Computed values

PBEsol on HSE06 bands + spin-orbit coupling run on 3C-SiC (F-43m), +0.5% biaxial strain in the (111) plane finished: spherically averaged electron mobility μn (300 K) = 2084 cm² V⁻¹ s⁻¹, μn (∥ strain plane, avg., 300 K) = 2103 cm² V⁻¹ s⁻¹, μe at 300 K (⊥ strained plane) = 2044 cm² V⁻¹ s⁻¹, μp at 300 K (isotropic average) = 226.2 cm² V⁻¹ s⁻¹, average hole mobility in the strained plane at 300 K = 115.4 cm² V⁻¹ s⁻¹, out-of-plane hole mobility at 300 K (normal to the strain plane) = 448.0 cm² V⁻¹ s⁻¹ [measured: SiC (3C, F-43m): hole mobility = 0.005 m²/(V s) (300 K, undoped); unstrained SiC (3C, F-43m): electron mobility = 1000 cm²/(V s) (low field)]